{"compound": "hexagonal lanthanum trichloride", "system": "(0001) surface, 4.4 Å thick", "method": "PW91", "EA [eV]": 3.62}
{"compound": "CoAg", "space_group": "P-6m2", "method": "PET-OMat-S (machine-learned potential)", "ΔEf [eV atom⁻¹]": 0.44}
{"compound": "face-centered cubic platinum", "system": "(110) surface, 7.0 Å thick", "method": "MEAM (force field)", "surface energy per unit area [J m-2]": 2.11, "lab value": "Pt (Fm-3m): mean surface energy 2.28 J/m² (at the melting point)"}
{"compound": "copper germanium selenide (Cu2GeSe3)", "space_group": "Cc", "system": "neutral selenium vacancy (V(Se)) (site 3 of 3), 36-atom supercell, referenced to the pure elements", "method": "r2SCAN", "formation energy E_f [eV]": 1.72}
{"compound": "In2GaSb3", "space_group": "Imm2", "system": "(010) surface, 13.5 Å thick", "method": "LDA", "EA [eV]": 4.33}
{"compound": "InGa2Al3P6", "space_group": "Pm", "system": "zinc atom occupying a gallium lattice site (Zn(Ga)) (site 2 of 2), site fraction 1/4", "method": "PBEsol", "remark": "doubtful", "substitutional energy [eV]": 1.06}
{"compound": "dialuminum triselenide (Al2Se3)", "space_group": "Cc", "system": "(010) surface, 13.4 Å thick", "method": "PBEsol", "ionization potential (IP) [eV]": 6.04}
{"compound": "AgAl3", "space_group": "C2/m", "method": "PET-OMat-S (machine-learned potential)", "ΔEf [eV atom⁻¹]": 0.02}
{"compound": "antimony(III) bromide (SbBr3)", "space_group": "R-3", "system": "atomically thin sheet, 2L", "method": "PBE+D3(BJ)", "EA [eV]": 4.20}
{"compound": "HfZr2TiO8", "space_group": "I-4", "system": "neutral zirconium vacancy (V(Zr)) (4-fold site), 24-atom supercell, referenced to the pure elements", "method": "MACE-MPA-0+D3(BJ) (machine-learned potential)", "formation energy E_f [eV]": 14.58}
{"compound": "Hf2ZrTiNb2N6", "space_group": "C2", "method": "PBEsol", "mass density [g/cm^3]": 9.768, "average nearest-neighbour interatomic distance [Å]": 2.174, "lattice constant a [Å]": 5.404, "length of lattice vector b [Å]": 9.451, "unit cell dimension c [Å]": 5.399, "β angle of the conventional unit cell [deg]": 109.2}
{"compound": "MgTiO3", "space_group": "R32", "method": "PBEsol", "ΔEf [eV atom⁻¹]": -3.02, "lab value": "MgTiO3 (R-3): formation enthalpy -3.2672 eV/atom"}